{"formula": "ordered Ga0.5Al0.5P0.75As0.25", "sg": "No. 6", "xc": "r²SCAN", "unit cell dimension a [Å]": 6.759, "unit cell dimension b [Å]": 3.901, "c-axis lattice parameter [Å]": 6.760}